Simulation summary

With r2SCAN+rVV10 with HSE06 band edges, we obtain for TiC(100) (Fm-3m) deposited on ZnSe(110) (F-43m) (remark: this method failed a lab check: a barrier's change between two metals on one substrate) a Φ_Bn of 1.16 eV and a Φ_Bp of 1.19 eV.
Calculations on Au(111) (Fm-3m) deposited on TlInSe2(110) (I4/mcm) with r2SCAN+rVV10 with HSE06 band edges (remark: this method failed a lab check: a barrier's change between two metals on one substrate) yield a Φ_Bn of 0.419 eV and a Φ_Bp of 0.529 eV.
With r2SCAN with hybrid band edges, we obtain for Er0.5Si0.5O1.5N0.17/4H-SiC (remark: a learned potential made the glass; this method failed a lab check: barrier for electrons; 4f levels left out) a ΔE_c (insulator relative to the semiconductor) of 1.60 eV.
With r2SCAN+rVV10 with HSE06 band edges, we obtain for Y2BiO2(001) (I4/mmm) deposited on SiGe(110) (F-43m) (remark: this method failed a lab check: a barrier's change between two metals on one substrate) a Φ_Bn of 1.01 eV and a Φ_Bp of 0.00291 eV.
With r2SCAN+rVV10 with HSE06 band edges, we obtain for RuB2(001) (Pmmn) deposited on NbO2(100) (I4_1/a) (remark: this method failed a lab check: a barrier's change between two metals on one substrate) a Φ_Bn of 0.444 eV and a Φ_Bp of 1.07 eV.
With r2SCAN with hybrid band edges, we obtain for amorphous Sr0.7Zr0.3O1.3 on 4H-SiC (remark: a learned potential made the glass; this method failed a lab check: barrier for electrons) a ΔE_c (insulator relative to the semiconductor) of -0.241 eV.
With r2SCAN+rVV10 with HSE06 band edges, we obtain for Mo2GaC(0001) (P6_3/mmc) deposited on LaYO3(110) (Pnma) (remark: this method failed a lab check: a barrier's change between two metals on one substrate) a Φ_Bn of 3.03 eV and a Φ_Bp of 3.33 eV.
Calculations on Mo2C(010) (Pbcn) deposited on MgCN2(01-12) (R-3m) with r2SCAN+rVV10 with HSE06 band edges (remark: this method failed a lab check: a barrier's change between two metals on one substrate) yield a Φ_Bn of 1.98 eV and a Φ_Bp of 3.05 eV.
With r2SCAN+rVV10 with HSE06 band edges, we obtain for YSi(111) (Cmcm) deposited on BN(0001) (P6_3/mmc), lattice match 2 (remark: this method failed a lab check: a barrier's change between two metals on one substrate) a Φ_Bn of 1.85 eV and a Φ_Bp of 3.67 eV.
With r2SCAN+rVV10 with HSE06 band edges, we obtain for Au(111) (Fm-3m) deposited on Bi2O2Se(101) (I4/mmm), lattice match 2 (remark: this method failed a lab check: a barrier's change between two metals on one substrate) a Φ_Bn of 0.232 eV and a Φ_Bp of 0.716 eV.
Calculations on ZrN(100) (Fm-3m) deposited on ZrO2(100) (Pca2_1) with r2SCAN+rVV10 with HSE06 band edges (remark: this method failed a lab check: a barrier's change between two metals on one substrate) yield a Φ_Bn of 0.959 eV and a Φ_Bp of 4.54 eV.
Calculations on 1L WS2/Os(0001) with r2SCAN+rVV10 with HSE06 band edges (remark: this method failed a lab check: a barrier's change between two contacts, against spectra) yield a Φ_Bn of 0.688 eV and a Φ_Bp of 1.38 eV.
With r2SCAN+rVV10 with HSE06 band edges, we obtain for 1L PtSe2/VSe2 (remark: this method failed a lab check: a barrier's change between two contacts, against spectra) a Φ_Bn of 0.991 eV and a Φ_Bp of 0.750 eV.
Calculations on Zr5Al3C(10-10) (P6_3/mcm) deposited on SrBi2Ta2O9(100) (Cmc2_1), lattice match 2 with r2SCAN+rVV10 with HSE06 band edges (remark: this method failed a lab check: a barrier's change between two metals on one substrate) yield a Φ_Bn of 0.958 eV and a Φ_Bp of 2.78 eV.
Calculations on TiN(100) (Fm-3m) deposited on KSmS2(10-14) (R-3m) with r2SCAN+rVV10 with HSE06 band edges (remark: this method failed a lab check: a barrier's change between two metals on one substrate; 4f levels left out) yield a Φ_Bn of 0.402 eV and a Φ_Bp of 2.69 eV.
With r2SCAN+rVV10 with HSE06 band edges, we obtain for Pd(100) (Fm-3m) deposited on GeSe(100) (Pnma) (remark: this method failed a lab check: a barrier's change between two metals on one substrate) a Φ_Bn of 0.589 eV and a Φ_Bp of 0.742 eV.
Calculations on Nb5Si3(101) (I4/mcm) deposited on AlPO4(10-10) (P3_121) with r2SCAN+rVV10 with HSE06 band edges (remark: this method failed a lab check: a barrier's change between two metals on one substrate) yield a Φ_Bn of 0.514 eV and a Φ_Bp of 7.33 eV.
With r2SCAN+rVV10 with HSE06 band edges, we obtain for TiAlN2(001) (P4/mmm) [rock salt (100)] deposited on Cu2O(110) (Pn-3m) (remark: this method failed a lab check: a barrier's change between two metals on one substrate) a Φ_Bn of 0.459 eV and a Φ_Bp of 1.49 eV.
Calculations on Ta(110) on AlF3(01−12) (rhombohedral trifluoride structure) with r2SCAN+rVV10 with HSE06 band edges yield a Φ_Bn of 3.05 eV.
Calculations on monolayer SnS2 on Ti(10-10) with r2SCAN+rVV10 with HSE06 band edges (remark: the sheet didn't stay whole; this method failed a lab check: a barrier's change between two contacts, against spectra) yield a Φ_Bn of 0.0165 eV and a Φ_Bp of 2.45 eV.
Calculations on Ag(111) on Ti-ended PbTiO3(100) (tetragonal perovskite structure) with r2SCAN+rVV10 with HSE06 band edges yield a Φ_Bn of 0.865 eV.
Calculations on Fm-3m Au(100) on Pa-3 RuS2(100) with r2SCAN+rVV10 with HSE06 band edges (remark: this method failed a lab check: a barrier's change between two metals on one substrate) yield a Φ_Bn of 0.251 eV and a Φ_Bp of 1.50 eV.
With r2SCAN with HSE06 band edges, we obtain for Ru on ZnS(110) (remark: this method failed a lab check: a barrier's change between two contacts on one III–V crystal; this method failed a lab check: a barrier's change between two nitrides or other such compounds on Si or Ge) a Φ_Bn of 1.34 eV and a Φ_Bp of 2.02 eV.
Calculations on CoSi2/Cd2SeTe(110) with r2SCAN with HSE06 band edges (remark: this method failed a lab check: a barrier's change between two contacts on one III–V crystal; this method failed a lab check: a barrier's change between two nitrides or other such compounds on Si or Ge) yield a Φ_Bn of -0.00218 eV and a Φ_Bp of 1.10 eV.
Calculations on 1L WSi2N4/CuZn(110) with r2SCAN+rVV10 with HSE06 band edges (remark: this method failed a lab check: a barrier's change between two contacts, against spectra) yield a Φ_Bn of 1.47 eV and a Φ_Bp of 1.22 eV.
With r2SCAN+rVV10 with HSE06 band edges, we obtain for RhSi(100) (P2_13) deposited on Ba2ZrO4(001) (I4/mmm) (remark: this method failed a lab check: a barrier's change between two metals on one substrate) a Φ_Bn of 1.92 eV and a Φ_Bp of 2.69 eV.
Calculations on Zr2InN(0001) (P6_3/mmc) deposited on TlInS2(0001) (P6_3/mmc) with r2SCAN+rVV10 with HSE06 band edges (remark: this method failed a lab check: a barrier's change between two metals on one substrate) yield a Φ_Bn of -0.0756 eV and a Φ_Bp of 0.859 eV.
Calculations on LaB6(111) (Pm-3m) deposited on Tl2BeF4(100) (Pnma) with r2SCAN+rVV10 with HSE06 band edges (remark: this method failed a lab check: a barrier's change between two metals on one substrate) yield a Φ_Bn of 1.38 eV and a Φ_Bp of 3.69 eV.
Calculations on Sn/AlGaSb2(110) with r2SCAN with HSE06 band edges (remark: this method failed a lab check: a barrier's change between two contacts on one III–V crystal; this method failed a lab check: a barrier's change between two nitrides or other such compounds on Si or Ge) yield a Φ_Bn of 0.458 eV and a Φ_Bp of 0.390 eV.
Calculations on Co2Si(001) (Pnma) deposited on CsBr(110) (Pm-3m) with r2SCAN+rVV10 with HSE06 band edges (remark: this method failed a lab check: a barrier's change between two metals on one substrate) yield a Φ_Bn of 2.11 eV and a Φ_Bp of 3.46 eV.
Calculations on Ag(111) (Fm-3m) deposited on SrH2(100) (Pnma), lattice match 2 with r2SCAN+rVV10 with HSE06 band edges (remark: this method failed a lab check: a barrier's change between two metals on one substrate) yield a Φ_Bn of 1.34 eV and a Φ_Bp of 2.87 eV.
With r2SCAN with HSE06 band edges, we obtain for ZrSi2/Si(110), with Se segregation (remark: this method failed a lab check: a barrier's change on adding atoms) a Φ_Bn of 0.474 eV and a Φ_Bp of 0.645 eV.